DFT results

Sc2MnSi2 (scandium manganese silicide) in P4/mbm, no. 127
functional: r²SCAN
remark: metallic, and in good metals electrons carry most of the heat
ratio of bulk to shear moduli (K/G): 1.20
longitudinal wave velocity: 7.27 km s⁻¹
transverse sound velocity: 4.57 km s⁻¹
average acoustic velocity: 5.03 km s⁻¹
T_Debye: 580 K
lower limit of lattice thermal conductivity: 1.4 W m-1 K-1

Ba-Cu-Al compound BaCu4Al8 in I4/mmm, no. 139
functional: r²SCAN
remark: metallic, and in good metals electrons carry most of the heat
ratio of bulk to shear moduli (K/G): 1.45
longitudinal wave velocity: 6.11 km s⁻¹
transverse sound velocity: 3.66 km s⁻¹
average acoustic velocity: 4.05 km s⁻¹
T_Debye: 479 K
lower limit of lattice thermal conductivity: 1.2 W m-1 K-1

Ti-Ta-Nb compound Ti5Ta2Nb2 in P-1, no. 2
functional: r²SCAN
remark: metallic, and in good metals electrons carry most of the heat
ratio of bulk to shear moduli (K/G): 3.89
longitudinal wave velocity: 4.69 km s⁻¹
transverse sound velocity: 2.05 km s⁻¹
average acoustic velocity: 2.32 km s⁻¹
T_Debye: 265 K
lower limit of lattice thermal conductivity: 0.72 W m-1 K-1

Ba3GeO in Pnma, no. 62
functional: r2SCAN+rVV10
ratio of bulk to shear moduli (K/G): 1.84
longitudinal wave velocity: 3.66 km s⁻¹
transverse sound velocity: 2.06 km s⁻¹
average acoustic velocity: 2.29 km s⁻¹
T_Debye: 218 K
lower limit of lattice thermal conductivity: 0.44 W m-1 K-1

Mg-Zr-Nb compound MgZr2Nb in P4/mmm, no. 123
functional: r²SCAN
remark: metallic, and in good metals electrons carry most of the heat
ratio of bulk to shear moduli (K/G): 2.46
longitudinal wave velocity: 4.56 km s⁻¹
transverse sound velocity: 2.34 km s⁻¹
average acoustic velocity: 2.62 km s⁻¹
T_Debye: 281 K
lower limit of lattice thermal conductivity: 0.67 W m-1 K-1

Ta2Pt9Al in P4/mmm
functional: r²SCAN
remark: metallic, and in good metals electrons carry most of the heat
ratio of bulk to shear moduli (K/G): 2.68
longitudinal wave velocity: 4.54 km s⁻¹
transverse sound velocity: 2.27 km s⁻¹
average acoustic velocity: 2.54 km s⁻¹
T_Debye: 304 K
lower limit of lattice thermal conductivity: 0.82 W m-1 K-1

CaICl (calcium chloride iodide) in C2/m, no. 12
functional: r2SCAN+rVV10
ratio of bulk to shear moduli (K/G): 2.62
longitudinal wave velocity: 2.66 km s⁻¹
transverse sound velocity: 1.34 km s⁻¹
average acoustic velocity: 1.50 km s⁻¹
T_Debye: 138 K
lower limit of lattice thermal conductivity: 0.28 W m-1 K-1

Ba-Zn-Sn-Bi compound Ba2Zn4Sn3Bi in P-4m2, no. 115
functional: r²SCAN
remark: metallic, and in good metals electrons carry most of the heat
ratio of bulk to shear moduli (K/G): 1.87
longitudinal wave velocity: 3.49 km s⁻¹
transverse sound velocity: 1.95 km s⁻¹
average acoustic velocity: 2.17 km s⁻¹
T_Debye: 217 K
lower limit of lattice thermal conductivity: 0.46 W m-1 K-1

CoSi64 (cobalt silicide) in P-43m, no. 215
functional: r²SCAN
remark: metallic, and in good metals electrons carry most of the heat
ratio of bulk to shear moduli (K/G): 1.52
longitudinal wave velocity: 8.72 km s⁻¹
transverse sound velocity: 5.16 km s⁻¹
average acoustic velocity: 5.72 km s⁻¹
T_Debye: 629 K
lower limit of lattice thermal conductivity: 1.4 W m-1 K-1

Ag2InGaTe4 (silver indium gallium telluride) in I-42m, no. 121
functional: r2SCAN+rVV10
ratio of bulk to shear moduli (K/G): 3.19
longitudinal wave velocity: 3.35 km s⁻¹
transverse sound velocity: 1.58 km s⁻¹
average acoustic velocity: 1.77 km s⁻¹
T_Debye: 167 K
lower limit of lattice thermal conductivity: 0.36 W m-1 K-1

Au4BiSb3 (gold bismuth antimonide) in Pm-3m, no. 221
functional: r²SCAN
remark: metallic, and in good metals electrons carry most of the heat
ratio of bulk to shear moduli (K/G): 4.38
longitudinal wave velocity: 3.14 km s⁻¹
transverse sound velocity: 1.31 km s⁻¹
average acoustic velocity: 1.49 km s⁻¹
T_Debye: 154 K
lower limit of lattice thermal conductivity: 0.39 W m-1 K-1

Ba3NiTa2O9 (barium nickel tantalate) in P-3m1, no. 164
functional: r2SCAN+U
ratio of bulk to shear moduli (K/G): 1.77
longitudinal wave velocity: 5.82 km s⁻¹
transverse sound velocity: 3.30 km s⁻¹
average acoustic velocity: 3.67 km s⁻¹
T_Debye: 458 K
lower limit of lattice thermal conductivity: 1.2 W m-1 K-1